DFT results

Cs₂CoS₂F [P-3m1]
functional: HSE06
remark: doubtful: a label or description may not fit the structure that was computed
average electron effective mass: 0.83 m_e

AlMgZnSbO₆ [R3]
functional: r2SCAN
average electron effective mass: 0.33 m_e

BaO₃ [Aea2]
functional: PBEsol
remark: doubtful: two programs disagree under PBEsol
average electron effective mass: 1.29 m_e

Bi₂Se₂Te [R3m]
functional: HISS
average electron effective mass: 0.16 m_e

AuGaTe₂ [Ibam], sheet, 1 layer
functional: HSE06+D3(BJ)
average electron effective mass: 0.23 m_e

NbS₂F₂ [P-1]
functional: LDA
remark: doubtful
average electron effective mass: 2.33 m_e

ZrSHBr [R3m]
functional: HSE06+D3
average electron effective mass: 0.87 m_e

InGaSSe [P3m1]
functional: HISS
average electron effective mass: 0.20 m_e